First-principles data

We ran PBEsol on tetragonal Fe5Ga4Si (space group P4/mmm, no. 123) (on the lattice of Fe5Al4Si) and found that its average nearest-neighbor distance ⟨dNN⟩ is 2.430 Å and its mean radius of the first coordination shell around the gallium site is 2.557 Å.

We ran revTPSS on hexagonal HfN (space group P6_3/mmc, no. 194) (started as NiAs type) and found that its formation energy from the elements is -1.48 eV/atom. Measurements on HfN (Fm-3m) find a formation enthalpy of -369.3 kJ/mol (298 K).

We ran r2SCAN on wurtzite-derived Mg2PN3 (-0.75% uniaxial strain along [001]) and found that its median optical transition energy E_med is 9.985 eV, its strain energy per atom is 0.354 meV/atom and its applied uniaxial stress (σ > 0 for tension) is -1.210 GPa.

When Sr2Pd4As3Sb (space group P-4m2) is calculated with r2SCAN, the formation energy from the elements is -0.82 eV/atom.

When MnFeCo3PtNi2 (space group P2/m) (+3.6% biaxial strain in the (001) plane) is calculated with r2SCAN, the density of states within about 0.2 eV of the Fermi energy is 0.621 states/eV per atom, the spin polarization around the Fermi energy is -53.56 % and the largest atomic spin magnetic moment is 3.509 μB.

When rhombohedral MnAl2TiO6 (space group R3, no. 146) (-1% biaxial strain in the (0001) plane) is calculated with PBEsol+SOC (remark: not the ground state), the magnetic moment per atom is 0.50 μB per atom.

When cubic Sc2Pt6B (space group Fm-3m, no. 225) is calculated with PBEsol, the density of states within about 0.2 eV of the Fermi energy is 0.721 states/eV per atom.

When tetragonal MgSnO3 (space group P4mm, no. 99) (on the lattice of MgTiO3) is calculated with HSE06, the calculated band-gap energy is 3.26 eV. In the lab, MgSnO3 (phase not stated) shows an optical gap of 3.38 eV (film, direct allowed, spray-deposited from 1:1 Mg:Sn solution, annealed at 500 C, Tauc plot).